Simulation summary

hexagonal Zr<sub>3</sub>Ti<sub>3</sub>CoSe<sub>2</sub> [P-62m]
functional: PBEsol
elastic constant C33: 233.1 GPa
elastic constant C44: 99.74 GPa
Poisson's ratio (Hill average): 0.267
longitudinal speed of sound in a polycrystal: 6.009 km/s
transverse speed of sound in a polycrystal: 3.388 km/s
elastic Debye temperature: 438.3 K

hexagonal Hf<sub>4</sub>C<sub>2</sub>SbTe [P-6m2], Si<sub>C</sub>, 1-in-8 replacement
functional: r2SCAN
density of states within about 0.4 eV of the Fermi level: 0.332 states/eV per atom

fluorite-type PuH<sub>2</sub>, neutral C<sub>i</sub>, calculated in a cell of 24 atoms
functional: PBEsol
remark: not the ground state
largest shift of a host atom: 0.143 Å

tetragonal MgBeSn<sub>2</sub>As<sub>4</sub> [I-4]
functional: MACE-MPA-0 (machine-learned potential)
lowest optical phonon at the zone centre (negative if imaginary): 71.35 cm⁻¹